O₁₀Ta₃V (Pm), at 3 GPa; WC; calculated E_g^dir 1.748 eV
rhombohedral BaO₃Ti; PBEsol+U; calculated E_g^dir 2.585 eV [observed: BaO3Ti (P4mm): smallest direct gap 3.05 eV (298 K, optical absorption)]
ordered Cd₀.₅Hg₀.₅Te (P4/mmm); LDA; calculated band gap E_g 0.00 eV
CsCl-type AgLa; r2SCAN (remark: without LO-TO splitting); highest Γ-point phonon frequency 97 cm-1
Au4Ag (C2/m); EAM (force field); V/N 16.9 Å3/atom
ordered Mg₀.₂Zn₀.₈S (R3m), +2% biaxial strain in the (0001) plane; LDA; unit cell dimension a 3.862 Å; cell length c 45.95 Å; mass density 3.745 g cm⁻³; mean NN distance 2.316 Å; shortest S–neighbor distance in the first coordination shell 2.302 Å; maximum distance from S to its first-shell neighbors 2.431 Å
ordered Si₀.₅Ge₂.₅N₄ (Pm), -0.75% biaxial strain in the (010) plane; PET-OMat-S (machine-learned potential); V/N 12.2 Å3/atom
Al₃O₆Y (R3), -3.6% uniaxial strain along [0001], other dimensions held; LDA; calculated E_g^dir 4.995 eV